* Mg$_2$PtSi (P6$_3$/mmc), Cu replacing Pt, 1 in every 8 substituted: MACE-MPA-0 (machine-learned potential) substitution energy 2.29 eV
* Pt$_2$Al$_3$ (P-3m1), Cd replacing Al (11-fold site), biaxial ε$_∥$ = -0.8% on (0001), doping level 1/27: SevenNet-0 (machine-learned potential) substitution energy 1.22 eV